Computed values

InSe monolayer on a polar α-In₂Se₃ monolayer, 1x1 on 1x1, misfit strain in the polar layer, difference between its polarization states, P toward InSe minus P away by optB86b-vdW (remark: not checked against measurements; sensitive to the choice of valence shells) → energy change per unit area 0.96 meV Å⁻²